Calculated properties

zinc blende SiGe, platinum-for-silicon substitution (Pt_Si), an ordered alloy, charge +1, spin 1/2, about C3v symmetry, nucleus: Ge with 4 Si at 2.40 Å, 6.01 Å from the atom with the most spin, mean of 3 alike by HSE06 (remark: sensitive to the k-mesh) -> spin density integrated over the atom's Voronoi cell 0.027 electrons, s-orbital spin population in the atom's PAW sphere 0.002 electrons, spin-up minus spin-down p occupation in the atom's PAW sphere 0.016 electrons, d-projected spin magnetization within the atom's PAW sphere 0.001 electrons
HfSiO4 (space group I41/amd), Ge on Hf's site, charge +1, spin 1/2, about C1 symmetry, nucleus: Ge with 6 O at 1.89 to 2.01 Å, part of the defect, 2.91 Å from the atom with the most spin by r2SCAN on HSE06 geometries -> spin density integrated over the atom's Voronoi cell -0.002 electrons